Q: What does r2SCAN+rVV10 give for rock-salt ZnO with 8.33% In substitution and 4.17% compensating cation vacancies (both per cation site) (stress-free, one quasi-random Zn42In4O48 cell)?
A: The mean Bader charge on In atoms is 1.93 e, the mean Bader charge on Zn atoms is 1.33 e and the mean Bader charge on O atoms is -1.33 e.